{"compound": "P21/c MoO2(10-1) on R-3c LaAlO3(0001)", "method": "r2SCAN+rVV10", "shortest interatomic distance across the interface [Å]": 1.91, "interface dipole Δ [eV]": 1.98}
{"compound": "rhombohedral MoS2(0001)/Ag2MoO4(111)", "method": "r2SCAN+rVV10 with HSE06 band edges", "valence band discontinuity ΔEv (positive if higher in MoS2) [eV]": -0.08, "conduction band discontinuity ΔEc (positive if higher in MoS2) [eV]": -2.16}
{"compound": "crystalline Ta3NbN4 on amorphous Al2O3 with 7 O/nm² between them", "method": "r2SCAN with HSE06 band edges", "remark": "a learned potential made the glass; doubtful", "hole barrier height [eV]": 2.604}
{"compound": "tetragonal PbTiO3(100)/MgF2(110)", "method": "r2SCAN+rVV10 with HSE06 band edges", "valence band discontinuity ΔEv (positive if higher in PbTiO3) [eV]": 4.38, "conduction band discontinuity ΔEc (positive if higher in PbTiO3) [eV]": -2.39}
{"compound": "Si0.875Ge0.125/Ge on Ge(001)", "method": "HSE06 + SOC", "conduction band discontinuity ΔEc (positive if higher in Ge) [eV]": 0.673, "valence band discontinuity ΔEv (positive if higher in Si0.875Ge0.125) [eV]": -0.451, "computed energy gap of Si0.875Ge0.125 [eV]": 0.494, "computed energy gap of Ge [eV]": 0.716}
{"compound": "Ni in place of Ti at the interface of TiSi(111) on Si(001)", "system": "1.12×10¹⁴ per cm²", "method": "DFT-r2SCAN", "remark": "another sort of site lies lower; an idealized interface; this method failed its lab check", "interstitial energy in the silicon interior with respect to the main interface site [eV]": 1.07, "total energy with the impurity replacing Si in the first atomic layer of Si minus that with it at the main interface site [eV]": -0.74, "energy for Ti-site substitution in the second TiSi atomic layer with respect to the main interfacial site [eV]": 0.00, "ΔE vs. main interface site (Ti site, 3rd atomic layer of TiSi) [eV]": 0.19, "energy at the Ti site in bulk TiSi relative to the main interface site [eV]": 0.97}
{"compound": "triclinic HfZrO4(110) [baddeleyite (110)] covered by Tc(10-10)", "method": "r2SCAN+rVV10", "remark": "this method failed a lab check: work of separation", "work of separation W_sep [J/m2]": 1.94}
{"compound": "monolayer GaS stacked on monolayer SbI3", "method": "r2SCAN+rVV10 with HSE06 band edges", "remark": "this method failed a lab check: barrier for holes", "valence band discontinuity ΔEv (positive if higher in SbI3) [eV]": 0.371}
{"compound": "BiFeO3(11-20) covered by TiRe(110)", "method": "r2SCAN+rVV10", "remark": "this method failed a lab check: work of separation", "work of separation W_sep [J/m2]": 3.77}
{"compound": "Ag/Ni interface", "method": "DFT-r2SCAN", "specific interface energy σ_int [J/m2]": 0.828, "ideal work of separation [J/m2]": 2.211}
{"compound": "AlPO4(0001) covered by VH2(111)", "method": "r2SCAN+rVV10", "shortest interatomic distance across the interface [Å]": 1.96, "interface dipole Δ [eV]": -1.27}
{"compound": "ZrC on BAs(110)", "method": "DFT-r2SCAN", "interfacial energy per unit area (γ_int) [J/m2]": 0.07}
{"compound": "P0.7Al0.3O2.2/GaSb", "method": "DFT-r2SCAN", "remark": "a learned potential made the glass; this method failed its lab check", "ρ (insulator) [g/cc]": 2.059, "ion-clamped dielectric constant of the insulator": 2.005}
{"compound": "TiAl/Ga2AsP(001) interface", "method": "DFT-r2SCAN", "interfacial energy per unit area (γ_int) [J/m2]": 0.44}
{"compound": "interstitial Cl at the Al(001)/Si(001) interface", "system": "1.69×10¹⁴ cm⁻²", "method": "DFT-r2SCAN", "remark": "the contact is strongly strained; a lone dopant may differ; an idealized interface; this method failed its lab check", "solute energy difference (aluminum interior minus silicon interior) [eV]": -1.07}
{"compound": "Zr0.8Sr0.2O1.1N0.47/GaN", "method": "r2SCAN with hybrid band edges", "remark": "a learned potential made the glass; this method failed a lab check: barrier for electrons", "conduction band offset (Zr0.8Sr0.2O1.1N0.47 relative to GaN) [eV]": 1.219}